First-principles data

When Cu$_2$ZrGa (Fm$\bar{3}$m, #225) is calculated with r2SCAN, the bulk modulus B$_0$ is 142 GPa.
We ran r2SCAN+U on Ba$_3$CeU$_2$O$_9$ (P3m1, #156) and found that its separation of the valence-band edges of the two spin channels is 0.46 eV.
We ran r2SCAN+U on CuTiF$_6$ (P$\bar{1}$, #2) and found that its main component V$_{zz}$ of the EFG tensor at Cu is 30.9 ×10²¹ V/m², its EFG asymmetry parameter η at the Cu site is 0.02, its modulus of the copper nuclear quadrupole coupling e²Qq/h is 164 MHz, its highest Cu NQR frequency is 82.1 MHz, its main component V$_{zz}$ of the EFG tensor at Ti is 3.58 ×10²¹ V/m² and its EFG asymmetry parameter η at the Ti site is 0.10.
When C22H14Br2F4N6O2Zn (C2) is calculated with HSE06, the calculated direct band gap is 3.35 eV and the calculated E$_g$ (with SOC) is 3.31 eV.
We ran r2SCAN on YCo$_3$Cu$_2$ (P6/mmm, #191) and found that its first-neighbor distance r(Co–Co) is 2.44 Å, its shortest Co–Cu distance is 2.49 Å and its shortest Y–Cu distance is 2.81 Å.
We ran r2SCAN+rVV10 on Rb$_5$SbO$_4$Br$_2$ (Amm2, #38) and found that its electron effective mass along b is 0.50 m₀, its electron mass parallel to the c-axis is 0.52 m₀ and its m$_e$*[100] is 0.56 m₀.
We ran r2SCAN+rVV10 on CsS$_3$ (P$\bar{1}$, #2) and found that its E$_{form}$ is -0.67 eV per atom.
We ran HSE06 on CsTaS$_3$ (Pnma, #62) and found that its calculated direct band gap is 1.95 eV, its calculated E$_g$ (with SOC) is 1.95 eV and its calculated minimum direct band gap with spin-orbit coupling is 1.95 eV.